Simulation summary

Q: What does LAK with a full core hole on r2SCAN geometries give for an O atom (neighbours Ga at 1.85 Å (which has 4 O), Ga at 1.93 Å (5 O), Ga at 1.98 Å (5 O)) in amorphous gallium zinc oxide with an atomic Ga:Zn ratio of 5:1 (defect-free quenched configuration #1, spectral broadening 1 eV, measured ZnO peak used as the energy calibration standard) (remark: such values missed their lab check; a learned potential made the glass)?
A: The photon energy of the 5th of 5 absorption maxima at the oxygen K edge is 547.1 eV.